{"compound": "monoclinic gallium(III) oxide", "system": "Ca–Ge defect pair (Ca_Ga–Ge_Ga)", "method": "r2SCAN meta-GGA", "transition level above valence band (+1/0) [eV]": -0.09}
{"compound": "Sb2Te3", "space_group": "P-3m1", "system": "(0001) surface, ending in Te over Sb", "method": "r2SCAN+rVV10", "cleavage energy [meV/Å²]": 19.1, "tensile surface stress averaged over directions [N/m]": 0.1}
{"compound": "filled skutterudite CeFe4P12", "space_group": "Im-3", "system": "vacancy on the P sublattice (V_P)", "method": "r2SCAN with HSE06 band edges", "zero phonon line (electron capture at charge +2) [eV]": 0.75, "relaxation energy (electron capture at charge +2) [eV]": 0.09, "emission peak if radiative (electron capture at charge +2) [eV]": 0.66, "emission width at 300 K (electron capture at charge +2) [eV]": 0.16}
{"compound": "ErNi4B", "space_group": "P6/mmm", "system": "(10-11) surface, ending in half a plane of Er over Ni", "method": "r2SCAN meta-GGA", "surface energy [J/m²]": 2.24}
{"compound": "HgCd2Te2Se", "space_group": "Cmc21", "system": "vacancy on the Hg sublattice (V_Hg)", "method": "r2SCAN+rVV10 with HSE06 band edges", "emission width at 300 K (hole capture at charge -1) [eV]": 0.23}
{"compound": "ordered Hf0.5Zr0.5O2", "space_group": "Pc", "system": "Ta–vacancy defect pair (Ta_Hf–V_Hf), ordered alloy phase", "method": "PBE0", "remark": "the host may rearrange around Ta_Hf–v_Hf(0); the host may rearrange around v_Hf(-1); v_Hf can rearrange into a lower defect", "binding energy (positive if they attract) (Ta_Hf(+1) + v_Hf(-1) → Ta_Hf–v_Hf(0)) [eV]": 0.42}
{"compound": "ordered CdTe0.25Se0.75", "space_group": "P-43m", "system": "Se on the Cd site (Se_Cd)", "method": "r2SCAN+rVV10 with HSE06 band edges", "remark": "further charges may be stable", "emission width at 300 K (electron capture at charge +1) [eV]": 0.39}
{"compound": "rock-salt PbSe", "space_group": "Fm-3m", "system": "(210) surface, ending in half a plane of PbSe over PbSe, from the bulk band edges", "method": "HSE06 hybrid DFT", "ionization potential [eV]": 4.58}
{"compound": "Al2TeSe2", "space_group": "I41md", "system": "vacancy on the Al sublattice (V_Al), at the allowed chemical potentials that minimize its formation energy", "method": "r2SCAN+rVV10 with HSE06 band edges", "formation energy with Fermi level in mid gap [eV]": 1.57}
{"compound": "Bi4O7", "space_group": "P-1", "system": "(110) slab, top layer Bi, then O", "method": "r2SCAN meta-GGA", "outer atoms move out from slab middle (Bi) [Å]": -0.13}
{"compound": "ZnGaAsS", "space_group": "R3m", "system": "N-for-S substitution (N_S), at the allowed chemical potentials that minimize its formation energy", "method": "r2SCAN with HSE06 band edges", "formation energy with Fermi level at valence band top (charge 0) [eV]": 1.72, "formation energy with Fermi level at valence band top (charge -1) [eV]": 1.76}
{"compound": "Sc0.5Fe0.5F3", "space_group": "R-3c", "system": "statistically disordered mixed crystal", "method": "r2SCAN+U", "mean sizes of spin moments in atomic spheres (Fe) [μB]": 4.10}
{"compound": "gamma-TiCu", "space_group": "P4/nmm", "system": "(001) slab, top layer Cu, then Ti", "method": "r2SCAN meta-GGA", "work function [eV]": 4.50}
{"compound": "TlAu3O6", "space_group": "C2/m", "method": "r2SCAN+rVV10", "layer electron affinity [eV]": 4.80, "layer thickness between outermost nuclei [Å]": 1.65, "layer spacing in the crystal [Å]": 3.51, "shortest contact between layers [Å]": 2.68}
{"compound": "ordered Ga0.75Al0.25Sb", "space_group": "P-43m", "system": "(210) slab, top layer Al (out of GaAl), then a half layer of Sb, a half layer of Ga and 2 Sb, from the bulk band edges", "method": "HSE06 hybrid DFT", "ionization potential [eV]": 4.71}
{"compound": "α-strontium phosphate", "space_group": "R-3m", "system": "(01-15) slab, top layer O, then 2 O, from the bulk band edges", "method": "HSE06 hybrid DFT", "ionization potential [eV]": 7.87}
{"compound": "hexagonal tantalum disilicide", "system": "Si vacancy (V_Si) diffusion, path: the easiest that leads in all three directions", "method": "r2SCAN on a learned potential's paths", "migration barrier in all three directions [eV]": 0.93}
{"compound": "BaAu2GeS4", "space_group": "C2221", "system": "(010) surface, ending in Ba over 2 S, from the bulk band edges", "method": "r2SCAN meta-GGA", "electron affinity [eV]": 2.91}
{"compound": "beta-nickel oxalate", "system": "(010) slab, top layer 2 O, then C, from the bulk band edges", "method": "HSE06 hybrid DFT", "ionization potential [eV]": 9.29}
{"compound": "BaAgScS3", "space_group": "Pnma", "system": "Ag vacancy, in the growth that favours it most", "method": "r2SCAN with HSE06 band edges", "remark": "further charges may be stable", "formation energy with Fermi level in mid gap [eV]": -0.06}
{"compound": "La4Ir2Te", "space_group": "R-3m", "method": "r2SCAN+rVV10", "nearest neighbours (La–Ir) [Å]": 2.84, "nearest neighbours (La–Te) [Å]": 3.31}
{"compound": "ordered Hg0.5Cd0.5Te", "space_group": "Cm", "system": "(010) slab, top layer HgCdTe2, then HgCdTe2, from the bulk band edges", "method": "r2SCAN+rVV10", "ionization potential [eV]": 5.25}
{"compound": "2H-WS2", "space_group": "P63/mmc", "system": "Re on W's site next to a vacancy of W", "method": "HSE06 hybrid DFT", "net spin moment (charge 0) [μB]": 1, "net spin moment (charge -1) [μB]": 0, "net spin moment (charge -2) [μB]": 1}
{"compound": "Na2PbI4", "space_group": "Cmmm", "system": "vacancy on the Pb sublattice (V_Pb), at the allowed chemical potentials that minimize its formation energy", "method": "r2SCAN+rVV10 with HSE06 band edges", "formation energy with Fermi level in mid gap [eV]": 1.64}